Within r²SCAN+rVV10 on rev-vdW-DF2 geometries, an ordered monolayer of the sulfonic acid C4H10O3S (R-SO3H → RSO3* + ½ H2, R = butyl) on bare Ni(111) (3.85 molecules per nm², 1 per cell) (remark: not checked against measurements; uncertain by about 0.2 μB) is found to have an adsorbate-induced shift in the spin moment of the FM slab of 0.2 μB per molecule.
An ordered monolayer of the phosphonic acid C18H39O3P (R-PO(OH)2 → RPO3* + H2, R = octadecyl) on Co(0001) (clean surface) (surface density 4.76 molecules per nm², 1 in each cell) was studied in BEEF-vdW on rev-vdW-DF2 geometries (remark: not checked against measurements; uncertain by about 0.2 μB), where its adsorbate-induced shift in the spin moment of the FM slab equals 0.7 μB per molecule.